Simulation summary

## amorphous indium gallium zinc oxide with an atomic ratio of In:Ga:Zn = 2:3:1, H atom (neighbours Ga at 1.71 Å (which has 4 O), In at 2.01 Å (5 O); nearest O at 2.48 and 2.51 Å) at an O vacancy holding one H (charge -1; as H on metal; the missing O was bonded to 1 In and 2 Ga; nearest metals In at 1.8 Å, Ga at 1.8 Å, Ga at 2.4 Å, Zn at 2.8 Å and In at 2.9 Å)
DFT (r2SCAN) results
remark: such values missed their lab check, which had only other elements; a learned potential made the glass; metals trap two of the electrons, and in HSE06 such forms are almost never as stable as charge +1
nuclear quadrupole coupling constant C_Q of ²H: 0.041 MHz
asymmetry parameter η of the electric field gradient tensor: 0.82

## clean AlAs(001)-c(4×4)β, reaction Sb2(g) → Sb2* (adsorption of a growth species), slab area 1.28 nm² per cell
rev-vdW-DF2//r2SCAN+rVV10 results
remark: not checked against measurements; a bond of the slab itself opens; includes a rearrangement of the surface
adsorption energy (negative if bound): -1.84 eV